Task: estimate the LDA result for the (110) surface of GaPO4 (C2221) (4.8 Å film).
Answer: IP 8.6 eV

Task: estimate the r2SCAN result for a neutral lead-on-bismuth antisite defect (PbBi) (site 2 of 2) in PbBi₂ZrO₆ (R3) (30-atom cell).
Answer: total magnetic moment per cell 1 μB and largest single-site spin moment (m_max) 0.189 μB

Q: What does B3LYP give for a tin atom occupying a titanium lattice site (SnTi) in Ti₃MnO₈ (P6₃mc) (1 in 6)?
A: The calculated largest gap near EF is 3.833 eV, the calculated HOMO-LUMO gap is 3.833 eV, the total magnetic moment per cell is 6 μB and the largest single-site spin moment (m_max) is 2.975 μB.

Task: estimate the r2SCAN result for the SrSO₃ (010) surface (P2₁/m) (7.9 Å film).
Answer: IP 5.9 eV

Q: What does WC give for the SrSi₂ (001) surface (P4₃32) (9.7 Å film)?
A: The vacuum work function is 3.4 eV.

Task: estimate the r2SCAN result for a sheet of 2H-WTe2 (P63/mmc) (1 layer).
Answer: CBM depth below vacuum 3.6 eV

Q: What does HSE06@PBE give for the Al₂CO (11-20) surface (P-6m2) (10.4 Å film)?
A: The CBM depth below vacuum is 2.6 eV.

Q: What does PBEsol give for chalcopyrite InGaP2 (I-42d)?
A: The volume per atom is 23 Å3/atom.

Task: estimate the r2SCAN+D3(BJ) result for the MgCuO₃ (0001) surface (R-3) (13.7 Å film).
Answer: magnetic moment per atom 0.2 μB per atom

Q: What does MACE-MPA-0+D3(BJ) (machine-learned potential) give for In₈Te₂Se₅S (Pm)?
A: The volume per atom is 31 Å3/atom.

Task: estimate the HSE06 result for a sheet of TlInI2.
Answer: calculated band-gap energy 2.9 eV

Task: estimate the PBE+D3(BJ) result for a freestanding sheet of paraguanajuatite (Bi₂Se₃) (3 layers).
Answer: CBM effective mass 0.10 m0

Q: What does PBEsol give for the VMoGe₄ (100) surface (P2₁/m) (12.6 Å film)?
A: The surface energy per unit area is 2.0 J/m².

Q: What does PBE give for Hf₆ZrTiN₈ (Fm-3m)?
A: The ρ_calc is 11.95 g/cm^3, the ⟨dNN⟩ is 2.238 Å, the length of lattice vector a is 9.024 Å, the mean bond length at the Zr site for 6-fold coordination is 2.304 Å and the mean bond length at the Ti site for 6-fold coordination is 2.208 Å.

Q: What does PBE give for the (010) surface of modderite (CoAs) (3.5 Å film)?
A: The vacuum work function is 4.9 eV.

Task: estimate the PET-MAD-S 1.6 (machine-learned potential) result for Al₃GaF₁₂ (Im-3m).
Answer: transverse wave speed cT in a polycrystalline solid 4.777 km/s and elastic-constant Debye temperature TD 689.1 K